Relaxed structures from a DFT study of one Se atom on free-standing graphene with a divacancy

They can include metastable forms, forms that only their symmetry keeps from distorting, and reference structures, such as a clean host or a free molecule. Many lattices were held, and may come from another functional. Learned potentials proposed many of the starting structures, and made any amorphous part.

A sheet (70 C and 1 Se atoms), relaxed in r2SCAN+rVV10:
71
Lattice="14.7365 0 0 -7.3683 12.7622 0 0 0 14" pbc="T T F"
C -1.82 8.134 6.019
C -4.282 8.159 6.045
C -3.043 8.839 6.002
C -0.59 8.848 6.02
C -3.028 10.256 5.988
C -0.586 10.271 6.019
C -4.227 10.948 6.023
C -1.808 10.977 6.003
C -1.839 12.391 6.046
C 4.289 0.326 6.083
C 6.749 0.35 6.093
C 4.266 1.736 6.141
C 6.736 1.77 6.136
C 5.501 2.47 6.141
C -3.073 6.029 6.118
C -0.605 6.009 6.128
C 1.848 6.002 6.128
C 9.203 6.043 6.135
C -1.832 6.72 6.08
C 0.624 6.717 6.094
C 3.079 6.73 6.134
C 10.439 6.741 6.092
C 7.979 6.762 6.141
C 0.633 8.142 6.057
C 3.094 8.16 6.128
C 7.997 8.199 6.141
C 1.862 8.863 6.094
C 9.23 8.884 6.082
C -5.481 10.307 6.083
C 1.861 10.281 6.129
C 0.632 10.987 6.08
C -4.299 12.355 6.085
C 0.61 12.408 6.119
C 1.79 0.139 6.218
C 9.195 0.365 6.235
C 3.007 2.383 6.221
C 7.962 2.487 6.198
C 3.04 3.837 6.204
C 5.509 3.888 6.17
C 7.964 3.91 6.195
C -0.618 4.591 6.25
C 1.83 4.576 6.183
C 4.273 4.581 6.177
C 6.739 4.617 6.173
C 9.195 4.623 6.197
C 11.649 4.616 6.234
C 4.3 6.025 6.164
C 6.755 6.047 6.169
C 5.537 6.77 6.177
C 5.565 8.21 6.205
C 4.32 8.889 6.184
C 6.808 8.966 6.222
C 8.142 11.141 6.217
C 1.753 1.598 6.334
C 9.188 1.78 6.284
C -1.863 3.911 6.339
C 0.601 3.866 6.276
C 10.42 3.914 6.283
C 4.321 10.308 6.278
C 6.861 10.444 6.334
C 3.083 11.001 6.251
C 3.049 12.42 6.34
C 10.416 2.494 6.409
C 0.573 2.442 6.507
C 5.539 11.044 6.508
C 11.603 0.365 6.655
C 11.619 1.799 6.652
C 12.854 2.53 6.655
C -0.648 1.914 6.911
C 5.386 12.365 6.91
Se 14.063 0.389 8.012

A sheet (70 C and 1 Se atoms), relaxed in r2SCAN+rVV10:
71
Lattice="14.7365 0 0 -7.3683 12.7622 0 0 0 14" pbc="T T F"
C 4.319 4.619 6.638
C 4.299 6.025 6.608
C 1.838 6.051 6.638
C 3.066 6.737 6.608
C 5.527 6.711 6.632
C 3.046 8.144 6.632
C 5.553 2.487 6.746
C 3.095 3.938 6.67
C 5.548 3.898 6.685
C 6.779 4.594 6.703
C 1.86 4.651 6.67
C 6.766 6.008 6.681
C -0.625 6.054 6.746
C 7.99 6.709 6.739
C 0.6 6.755 6.685
C 5.505 8.112 6.658
C 0.587 8.169 6.702
C 4.27 8.825 6.658
C 6.73 8.794 6.739
C 1.818 8.865 6.68
C 4.249 10.226 6.739
C 1.813 10.276 6.739
C 9.227 0.34 6.844
C 6.753 0.356 6.82
C 4.317 1.795 6.783
C 6.776 1.772 6.79
C 3.117 2.537 6.752
C 8.013 2.467 6.805
C 8.007 3.885 6.771
C 0.636 3.969 6.752
C -0.607 4.637 6.783
C 9.237 4.588 6.804
C 11.687 4.6 6.847
C -3.07 6.028 6.82
C 9.222 6.007 6.787
C 10.436 6.735 6.818
C -1.856 6.756 6.79
C 7.972 8.125 6.773
C -4.321 8.162 6.844
C -1.872 8.175 6.804
C -0.642 8.878 6.771
C 6.708 10.187 6.838
C -0.648 10.295 6.803
C 5.466 10.904 6.837
C 0.589 10.991 6.787
C 3.048 10.968 6.773
C -1.862 12.422 6.847
C 0.613 12.406 6.817
C 4.277 0.38 6.861
C 9.244 1.755 6.857
C 1.899 1.859 6.851
C 10.49 2.451 6.899
C 0.658 2.576 6.851
C -1.812 3.895 6.861
C 10.47 3.878 6.859
C -3.105 8.884 6.857
C 9.178 8.867 6.854
C -3.125 10.312 6.899
C -1.879 11.008 6.858
C 3.088 12.383 6.854
C 11.715 0.307 6.951
C 1.853 0.498 6.985
C 11.724 1.739 6.966
C -0.497 1.855 6.984
C 12.959 2.462 6.957
C -5.594 10.3 6.951
C 7.862 10.908 6.976
C -4.358 11.024 6.965
C 5.513 12.264 6.976
C -4.349 12.456 6.957
Se 14.734 -0.001 7.392
